Computed values

AlB2-type ScZn₂ was studied in SevenNet-0 (machine-learned potential), where its bulk modulus equals 84 GPa. GaTa₃ in Pm3̄n was studied in DFT-PBEsol, where its bulk modulus equals 196 GPa. I₆PoRb₂ in I4/m was studied in SG4, where its bulk modulus equals 8 GPa. Within PET-OMAD-S (machine-learned potential), MoSi in P4/nmm is found to have a bulk modulus of 209 GPa. Within DFT-PBEsol, AgCaGaPd in R3m is found to have a bulk modulus of 56 GPa. ScRuNiIn in F-43m was studied in BLYP, where its bulk modulus equals 121 GPa. Hf2CP in P63/mmc was studied in MACE-MPA-0 (machine-learned potential), where its bulk modulus equals 185 GPa. Within MACE-MPA-0 (machine-learned potential), LaYGaSn in Amm2 is found to have a bulk modulus of 52 GPa. CuRhRuTa in F4̄3m was studied in DFT-PBEsol, where its bulk modulus equals 254 GPa. Ga₂SSe₂ in Imm2 was studied in DFT-PBEsol, where its bulk modulus equals 32 GPa. Within DFT-PBEsol, Hf₂P₆Y₃Zr in C2/m is found to have a bulk modulus of 120 GPa. Within GFN1-xTB (tight binding), GeSi₁₁ in Pmm2 is found to have a bulk modulus of 83 GPa. Sc3Ag2Zn in P4/mmm was studied in DFT-r2SCAN, where its bulk modulus equals 86 GPa. KRbTe in P4/nmm was studied in PET-OMat-S (machine-learned potential), where its bulk modulus equals 12 GPa. Au₂LaP₂Sr in P3̄m1 was studied in DFT-HSE06, where its bulk modulus equals 82 GPa. Within DFT-PBEsol, GeMg₄Mn₄Sn₃ in I4mm is found to have a bulk modulus of 77 GPa.